Simulation summary

Formula & Space group & System & Functional & Result \\
\hline
AlGa$_{3}$N$_{3}$Sb & #156 & - & DFT-PBE & formation energy -0.40 eV per atom \\
Au$_{2}$Fe$_{9}$Zn & #47 & - & DFT-PBE & volume 13.2 Å³ per atom \\
HfN$_{2}$Zr & #123 & - & DFT-PBEsol & lattice constant a 3.197 Å; lattice constant c 4.526 Å; density 10.69 g/cm³; mean distance to the nearest neighbour 2.260 Å; shortest distance from N to its first shell of neighbours 2.260 Å; longest distance from N to its first shell of neighbours 2.263 Å \\
NbO$_{8}$TiV$_{2}$ & #6 & biaxial ε$_{∥}$ = +2%, (010) plane & DFT-r2SCAN & calculated band gap 0.00 eV \\
AlB$_{3}$P$_{4}$ & #215 & - & GW (G0W0 from PBE) & calculated band gap 1.69 eV \\
NbV4Si3 & I4/mcm & - & PET-OMAD-S (machine-learned potential) & volume 13.4 Å³ per atom \\
Br$_{2}$CdCl$_{2}$Hg & #11 & ordered P21/m structure with 67% unlike-atom pairs & PBE+D3(BJ) & energy relative to the P21/m order with 0% unlike pairs 0.044 meV/atom \\
antiperovskite CTi$_{3}$Tl & - & - & optB88-vdW & volume 15.5 Å³ per atom \\
AlGaN$_{2}$ & #166 & +2% equibiaxial strain in (0001), other strain components zero & DFT-PBEsol & calculated band gap 1.93 eV \\
Al$_{2}$Fe$_{3}$Mo$_{3}$ & #166 & with the lattice vectors of Mo$_{3}$Fe$_{3}$Ga$_{2}$ & DFT-PBEsol & calculated band gap 0.00 eV \\
As$_{2}$In$_{3}$Sb & #156 & - & DFT-PBEsol & density 5.629 g/cm³; mean distance to the nearest neighbour 2.663 Å; lattice constant a 4.407 Å; lattice constant c 10.81 Å; mean distance from the In site to its 4 nearest neighbours 2.701 Å \\
SrCu2O2 & I41/amd & +3% biaxial strain in the (001) plane & DFT (LDA) & energy relative to the unstrained cell 8.227 meV/atom; mean in-plane stress, positive in tension 3.006 GPa \\